DFT results

PBEsol+SOC gives MgYIr4 [F-43m] a calculated energy band gap of 0.00 eV. LAK predicts that ordered Ga₀.₅Al₀.₅As₀.₅Sb₀.₅ [R3m] has a formation energy of -0.34 eV per atom. rVV10 gives CaPbTeBr₂ [P2/m] a cell volume per atom of 34.2 Å3/atom. WC gives Ga₅BP₆ [Pmm2] a calculated minimum vertical band gap of 0.912 eV. WC predicts that RbInSbH [P3m1] (on the lattice of RbGaSbH) has a calculated minimum vertical band gap of 1.173 eV. r2SCANh predicts that MgIn₂O₄ (magnesium indate) [Cmcm] has a calculated energy band gap of 2.88 eV. HISS predicts that Nb₃W₂Mo [P2/m] has a density of electronic states g(E) within roughly 0.2 eV on either side of the Fermi level of 0.622 states/eV per atom. GGA-PBEsol gives Mo₄VRu [P4/mmm] (remark: without LO-TO splitting) a top zone-centre optical mode of 278 cm-1.